First-principles data

In6PAs5 [Pm] by MACE-MPA-0 (machine-learned potential) → Debye characteristic temperature from elastic data 222.1 K
Cd3ZnTe2Se2 [Cmm2], -0.75% uniaxial strain along [010] by PET-OMAD-S (machine-learned potential) → E(ε) − E(0) 0.248 meV per atom, axial stress under uniaxial loading (tensile positive) -0.358 GPa
cubic CuCoNi2 intermetallic [#216] by LDA (remark: doubtful: it includes the strain energy of another functional's geometry) → formation energy 0.2 eV per atom
Y2ScGaAlN5 [Cm], -0.75% uniaxial strain along [100] by GGA-PBEsol → length of lattice vector a 10.33 Å, lattice constant b 3.192 Å, length of lattice vector c 7.947 Å, mass per unit volume 5.540 g/cm3, ⟨dNN⟩ 2.106 Å, smallest first-neighbour distance of gallium 1.971 Å
Li2NbBiO6 [R-3], -3% biaxial strain in the (11-20) plane, other dimensions held by PET-MAD-S 1.6 (machine-learned potential) → softest optical mode frequency at q = 0 (negative if unstable) 33.73 1/cm
tetragonal ordered SrZr0.5Ti0.5O3 [#87], -0.5% uniaxial strain along [001] by GGA-PBEsol → volume per atom 13 Å³ per atom
Al2NP [R3m] by GGA-PBEsol → incompressibility 114 GPa
cubic Rb2KFeF6 by MS2 → largest local magnetic moment (spin contribution) 4.227 μB
tetragonal BaTiO3 by GGA-PBE → calculated VBM–CBM gap 1.8 eV; vs experiment: band gap 3.3 eV (perovskite, approximate)
tetragonal Y4Sb2O [#139] by MACE-MPA-0 (machine-learned potential) → formation energy -1.5 eV per atom
tetragonal ordered Ge0.5Si0.5C [#115] by LDA → volume per atom 11 Å³ per atom
orthorhombic CdSb (cadmium antimonide) [#61], +1% biaxial strain in the (001) plane by GGA-PBE → length of lattice vector a 6.667 Å, lattice constant b 8.498 Å, length of lattice vector c 8.650 Å, mass per unit volume 6.348 g/cm3, ⟨dNN⟩ 2.862 Å, smallest first-neighbour distance of antimony 2.858 Å; vs experiment: CdSb (Pbca): a = 6.47 Å (300 K, on the paper's own axes); unstrained CdSb (Pbca): density 6.92 g/cm³ (300 K)